Simulation summary

* host O atom near the interface of a-HfO<sub>2</sub> on a-InGa<sub>3</sub>Zn<sub>2</sub>O<sub>8</sub>, 1.4 Å into the amorphous InGa3Zn2O8 from interface 1, total charge +1, reaction: O-H → H on another O, sought towards the channel's middle: DFT (r2SCAN) (remark: one path at one site in one model; an end point may not be fully relaxed; the products have a lower arrangement; not checked against measurements) barrier height for the reverse reaction 0.19 eV, energy of reaction (final minus initial state) -0.15 eV
* N_2O≡Si dangling bond near the Si(001)/Si<sub>2</sub>N<sub>2</sub>O interface, 3.5 Å into the amorphous Si2N2O from interface 1, total charge 0, reaction: Si• + HCl → Si-Cl + H: LC-ωPBE (remark: one path at one site in one model; an end point may not be fully relaxed; more than one step, with one saddle converged; the products have a lower arrangement; not checked against measurements) barrier height for the reverse reaction 0.24 eV
* a-HfO<sub>2</sub>/a-In<sub>2</sub>O<sub>3</sub> interface with a nearby oxygen vacancy, 2.4 Å into the amorphous In2O3 from interface 1, total charge 0, reaction: the O vacancy + H2 → 2 H on its cations: HISS (remark: one path at one site in one model; a route with other bond changes is lower; an end point may not be fully relaxed; may include a change elsewhere in the stack; not checked against measurements) barrier height for the reverse reaction 0.96 eV
* Si3≡Si• dangling bond near the Al<sub>2</sub>O<sub>3</sub>/Si(001) interface, 0.5 Å into the Si from interface 2, the lower (001) face of Si against Al2O3, total charge 0, reaction: Si• + HF → Si-F + H: DFT (r2SCAN) (remark: one path at one site in one model; the released atom ends up bonded, not free; an end point may not be fully relaxed; more than one step, with one saddle converged; the path dips below its end; the products have a lower arrangement; not checked against measurements) barrier height for the reverse reaction 0.48 eV
* Si dangling bond backed by two C and one N near the nitrided SiO<sub>2</sub>/4H-SiC(11-20) interface, 0.6 Å into the 4H-SiC from interface 1, total charge 0, reaction: Si-H + HF → Si-F + H2: DFT (r2SCAN) (remark: one path at one site in one model; the products have a lower arrangement; not checked against measurements) barrier height for the reverse reaction 1.83 eV, energy of reaction (final minus initial state) -0.63 eV
* Si(001) surface covered with Si<sub>4</sub>O<sub>5</sub>N<sub>2</sub>, Si dangling bond (backed by three Si, a centre of the Pb family) near the interface, 0.9 Å into the Si from interface 1, total charge +1, reaction: among the atoms of Si-H + H in a bond of the channel, a step that breaks Si-H and Si-H and forms Si-Si and H-H: HISS (remark: one path at one site in one model; a more direct path may be much lower; the H2 is bound to the site; the end differs between HSE06 and r2SCAN; the same calculation in HSE06 missed its lab check) barrier height for the reverse reaction 0.26 eV
* otherwise clean (10-10)-oriented AlN surface, reaction In(CH3)3(g) + NH2* → NH(In(CH3)2)* + CH4(g) (exchange with a surface group; the two bonds swap partners) at a surface Al atom, H on an adjacent N, 1.23 nm² surface cell: HSE06-D3(BJ)//r2SCAN+rVV10 (remark: not checked against measurements; other bonds change too; the reference surface relaxed to a lower form; the surface rearranged as it relaxed) reverse barrier from the adsorbed products 1.31 eV
* N vacancy close to the Al<sub>0.25</sub>Ga<sub>0.75</sub>N(0001)/Al<sub>2</sub>O<sub>3</sub> interface, 6.1 Å into the Al0.25Ga0.75N from interface 2, the N face, (000-1), of Al0.25Ga0.75N against Al2O3, total charge +2, reaction: H in the N vacancy → the vacancy + H on a nearby anion: DFT (r2SCAN) (remark: one path at one site in one model; the products have a lower arrangement; not checked against measurements) barrier height for the reverse reaction 0.72 eV, energy of reaction (final minus initial state) 1.52 eV
* GaN(0001) (0.75 ML NH<sub>2</sub> + 0.25 ML NH<sub>3</sub>, occupying all Ga top sites), etch step *Ga + *NH2 + HF(g) → *Ga-F + NH3(g) (HF turning NH2 into NH3), lateral cell area of 1.05 nm²: ωB97M-V//r2SCAN+rVV10 (remark: not checked against measurements; a barrierless path may exist; a higher saddle may lie on the way; the polar slab has an unscreened field; the saddle covers only a later part of the step; the saddle covers only part of the step) reverse barrier from the adsorbed products 0.39 eV
* hydroxylated m-HfO<sub>2</sub>(-111) with 2.3 terminal and 2.3 bridging OH plus 2.3 H<sub>2</sub>O per nm², etch step *Hf + *OH + HF(g) + NH3(g) → *Hf-F + H2O(g) + NH3(g) (HF turning OH into H2O, with NH3 as the proton's relay), lateral cell area of 1.31 nm²: r2SCAN+rVV10 (remark: not checked against measurements; a higher saddle may lie on the way; the product is barely a minimum; the saddle covers only a later part of the step; the saddle covers only part of the step) reverse barrier from the adsorbed products 0.01 eV
* α-cristobalite SiO2(101) with 4.9 single silanols per nm², etch step (*O)3Sn(OH) + HF(g) + H2O(g) → (*O)3SnF + H2O(g) + H2O(g) (HF replacing OH, with H2O as the proton's relay; Sn in place of the reacting Si atom), 1.63 nm² cell: RPBE//r2SCAN+rVV10 (remark: r2SCAN+rVV10 missed its lab check on barriers; a barrierless path may exist; a higher saddle may lie on the way; the saddle covers only a later part of the step; the saddle covers only part of the step) reverse barrier from the adsorbed products 0.26 eV
* a-HfO<sub>2</sub>/a-Al<sub>2</sub>O<sub>3</sub> interface with a nearby oxygen vacancy, 0.9 Å into the amorphous Al2O3 from interface 1, total charge 0, reaction: the O vacancy + H2 → 2 H on its cations: HISS (remark: one path at one site in one model; the products have a lower arrangement; not checked against measurements) barrier height for the reverse reaction 1.51 eV, energy of reaction (final minus initial state) -1.20 eV
* Si(001) surface covered with SiO<sub>2</sub>, Si dangling bond (backed by three Si, a model of the Pb1 centre) near the interface, 0.6 Å into the Si from interface 2, total charge 0, reaction: Si-H + HF → Si-F + H2: DFT (r2SCAN) (remark: one path at one site in one model; the products have a lower arrangement; not checked against measurements) barrier height for the reverse reaction 1.95 eV, energy of reaction (final minus initial state) -0.43 eV
* SiO<sub>2</sub> on Si<sub>0.75</sub>Ge<sub>0.25</sub>(001) strained to the silicon lattice, Si dangling bond (backed by two Si and one Ge, a centre of the Pb family) near the interface, 0.9 Å into the Si0.75Ge0.25 from interface 1, total charge +1, reaction: Si-H → bare Si + H in a nearby bond: HISS (remark: one path at one site in one model; more than one step, with one saddle converged; the products have a lower arrangement; the same calculation in HSE06 missed its lab check) barrier height for the reverse reaction 0.81 eV
* O monovacancy close to the am-Al<sub>2</sub>O<sub>3</sub>/beta-Ga<sub>2</sub>O<sub>3</sub>(-201) heterointerface, 3.3 Å into the β-Ga2O3 from interface 1, total charge +1, reaction: H in the O vacancy → the vacancy + H on a nearby anion: hybrid DFT (HSE06) (remark: one path at one site in one model; the products have a lower arrangement; not checked against measurements) barrier height for the reverse reaction 0.43 eV, energy of reaction (final minus initial state) 1.99 eV
* clean Ge(001) 2×1, reaction GaCl3(g) → GaCl2* + Cl* (dissociative adsorption; the two halves go to opposite ends of two neighbouring dimers) at whichever two nearby dimer atoms give the lowest path (bare Ge and bare Ge), 2.56 nm² slab cell: r2SCAN+rVV10 (remark: this method missed its lab check on barriers; a higher saddle may lie on the way; a lower path may exist; other bonds change too) activation energy for the back reaction 0.65 eV